First-principles data

crystal; case; method; remark; result
the reaction AlO* → Al* + O* on Mo(321); -; optB88-vdW//rev-vdW-DF2; the same calculation in rev-vdW-DF2 missed its lab check; activation barrier from the adsorbed reactant 0.80 eV
AlH2Cl* → AlH2* + Cl* on Al/Ir-terminated IrAl(110); -; rev-vdW-DF2; "this method missed its lab check; a bond is so stretched that an adsorbate may be little more than its pieces"; activation barrier from the adsorbed reactant 0.84 eV
carbon-depositing step COH* → OH* + C* on the (111) face of platinum; -; rev-vdW-DF2; this method missed its lab check; activation barrier from the adsorbed reactant 2.00 eV
surface reaction N2O_ads → NO_ads + N_ads on single-crystal Co(0001); -; r2SCAN+rVV10//rev-vdW-DF2; the same calculation in rev-vdW-DF2 missed its lab check; "activation barrier from the adsorbed reactant 0.68 eV; energy of the transition state relative to the gas-phase reactant -0.25 eV"
surface reaction CH3CH(C)NCHCNC(CH2)CH2_ads → CH3CH(C)NCHCNC(CH)CH2_ads + H_ads on single-crystal Ni(111); -; rev-vdW-DF2; this method missed its lab check; activation barrier from the adsorbed reactant 1.08 eV
the reaction Ru(CO)2* → Ru(CO)* + CO* on Ru(0001) precovered with 11.8 O per nm²; 1.02 nm² cell; rev-vdW-DF2; "this method missed its lab check on clean surfaces' barriers; the barrier may be too high, as the path starts above the reactants' lowest state; the saddle has no imaginary mode on a rigid slab; the barrier may be too low, as DFT didn't follow the whole path"; "activation barrier from the adsorbed reactant 0.88 eV; reverse activation barrier from the separately adsorbed products 1.05 eV; energy of the transition state less that on the clean surface, both relative to the gas 1.84 eV"
the reaction Si(CH3)(OC(CH3)(CHC(CH3)(O)))* → SiOC(CH3)(CHC(CH3)(O))* + CH3* on Ir(111); -; rev-vdW-DF2; this method missed its lab check; activation barrier from the adsorbed reactant 1.10 eV
the reaction Ni(PF3)3* → Ni(PF3)2* + PF3* on Al/Ni-terminated NiAl(110); -; rev-vdW-DF2; "this method missed its lab check; an earlier saddle may be higher"; activation barrier from the adsorbed reactant 0.22 eV
reaction SiClCH2CHCH2(a) → SiCH2CHCH2(a) + Cl(a) on PtSi(011), Si termination, b < a < c axis convention; -; optB88-vdW//rev-vdW-DF2; "the same calculation in rev-vdW-DF2 missed its lab check; the barrier may be far too high, as the path may not begin at the reactant's lowest pose"; activation barrier from the adsorbed reactant 0.66 eV
the reaction H2O* → OH* + H* on Si-terminated tetragonal MoSi2(112) precovered with 7.3 O per nm²; 1.24 nm² cell; rev-vdW-DF2; "this method missed its lab check on clean surfaces' barriers; the surface itself rearranges; the layer rearranges into a lower form than its reference; the layer has a lower arrangement that the search missed; the barrier may be too high, as the path starts above the reactants' lowest state; counts from the reactant's rearranged layer; the top may be too high, as its layer is in a higher form than the reactant's; may include a further rebuilding of the surface"; "activation barrier from the adsorbed reactant 0.92 eV; reverse activation barrier from the separately adsorbed products 2.23 eV"
surface reaction CH3CH(ads) → CH2CH(ads) + H(ads) on ScSi(010) with mixed Sc/Si termination (c < a < b); -; r2SCAN+rVV10//rev-vdW-DF2; the same calculation in rev-vdW-DF2 missed its lab check; activation barrier from the adsorbed reactant 0.50 eV
the reaction COH* → OH* + C* on Ni-terminated δ-Ni2Si(100) (axes b < a < c); -; r2SCAN+rVV10//rev-vdW-DF2; the same calculation in rev-vdW-DF2 missed its lab check; activation barrier from the adsorbed reactant 1.06 eV